Calculated properties

formula	space group	experiment	method	remark	result
NaCl-type BrLi	-	shear modulus 14.7 GPa (rock salt, 300 K, Hill average of single-crystal elastic constants, ultrasonic pulse), Young's modulus 37.67 GPa (NaCl structure, polycrystal, 298 K, Voigt-Reuss-Hill average of single-crystal constants, from single-crystal elastic constants), C11 39.4 GPa (single crystal, 298 K), C12 18.8 GPa (single crystal, 298 K), C44 19.1 GPa (single crystal, 298 K)	DFT (PBEsol)	-	G_VRH 19.13 GPa; VRH Young's modulus 47.04 GPa; elastic constant C11 52.97 GPa; elastic constant C12 17.00 GPa; elastic constant C44 19.94 GPa; highest Γ-point phonon frequency of the simulation cell 205.9 cm^-1
orthorhombic AuHfIn	Cmcm	-	PET-MAD-S 1.6 (machine-learned potential)	-	G_VRH 16.45 GPa; VRH Young's modulus 46.52 GPa; ΔE relative to F4̄3m 86.37 meV/atom; Poisson's ratio (Voigt–Reuss–Hill average) 0.414; vL (polycrystal) 2.976 km s⁻¹; transverse sound velocity vt of the polycrystalline aggregate 1.141 km s⁻¹
In2Ga4P3Sb3	P3m1	-	DFT (PBEsol)	-	G_VRH 32.28 GPa; VRH Young's modulus 81.99 GPa; elastic constant C11 107.7 GPa; elastic constant C12 39.72 GPa; elastic constant C13 30.03 GPa; elastic constant C33 120.0 GPa
monoclinic Li₂SiTe₃	Cc	-	SevenNet-l3i5 (machine-learned potential)	-	G_VRH 8.38 GPa; VRH Young's modulus 22.16 GPa; Poisson's ratio (Voigt–Reuss–Hill average) 0.322; vL (polycrystal) 2.833 km s⁻¹; transverse sound velocity vt of the polycrystalline aggregate 1.452 km s⁻¹; elastic Debye temperature θD 156.6 K
monoclinic Ca₂Cl₃I₃In₂	Cm	-	DFT (PBEsol)	-	G_VRH 9.25 GPa; VRH Young's modulus 23.52 GPa; highest Γ-point phonon frequency of the simulation cell 219.8 cm^-1; enthalpy of mixing ΔH_mix from the Cmcm end members CaInCl₃ and CaInI₃ 2.342 meV/atom; Poisson's ratio (Voigt–Reuss–Hill average) 0.272; vL (polycrystal) 2.697 km s⁻¹
rhombohedral AsK₂Li	R3m	-	PET-MAD-S 1.6 (machine-learned potential)	-	G_VRH 9.19 GPa; VRH Young's modulus 22.28 GPa; elastic constant C11 39.12 GPa; elastic constant C12 13.03 GPa; elastic constant C13 5.15 GPa; elastic constant C33 12.39 GPa
cubic Ba₄Cu	Pm3̄m	-	SevenNet-0 (machine-learned potential)	-	G_VRH 5.50 GPa; VRH Young's modulus 14.76 GPa; elastic constant C11 24.26 GPa; elastic constant C12 11.13 GPa; elastic constant C44 4.89 GPa; Poisson's ratio (Voigt–Reuss–Hill average) 0.341
orthorhombic Ga₄Lu₂Mn₃Ni	C222	-	MACE-MPA-0 (machine-learned potential)	not the ground state	G_VRH 27.40 GPa; VRH Young's modulus 74.36 GPa; Poisson's ratio (Voigt–Reuss–Hill average) 0.357; vL (polycrystal) 3.847 km s⁻¹; transverse sound velocity vt of the polycrystalline aggregate 1.813 km s⁻¹; elastic Debye temperature θD 236.3 K
Ba2Cd3AgGe4	C222	-	PET-MAD-S 1.6 (machine-learned potential)	-	G_VRH 29.41 GPa; VRH Young's modulus 74.09 GPa; Poisson's ratio (Voigt–Reuss–Hill average) 0.259; vL (polycrystal) 3.626 km s⁻¹; transverse sound velocity vt of the polycrystalline aggregate 2.067 km s⁻¹; elastic Debye temperature θD 235.9 K
orthorhombic Cu₂GeS₂Se	Imm2	-	MACE-MPA-0 (machine-learned potential)	-	G_VRH 25.43 GPa; VRH Young's modulus 67.23 GPa; Poisson's ratio (Voigt–Reuss–Hill average) 0.322; vL (polycrystal) 4.493 km s⁻¹; transverse sound velocity vt of the polycrystalline aggregate 2.302 km s⁻¹; elastic Debye temperature θD 283.9 K
tetragonal GaN₂Y	P4̄m2	-	PET-MAD-S 1.6 (machine-learned potential)	-	G_VRH 42.76 GPa; VRH Young's modulus 116.4 GPa; elastic constant C11 237.0 GPa; elastic constant C12 69.45 GPa; elastic constant C13 123.2 GPa; elastic constant C33 158.1 GPa
tetragonal CuKO₂Rb₂	I4/mmm	-	DFT (PBEsol)	-	G_VRH 11.57 GPa; VRH Young's modulus 30.91 GPa; elastic constant C11 54.56 GPa; elastic constant C12 10.08 GPa; elastic constant C13 17.00 GPa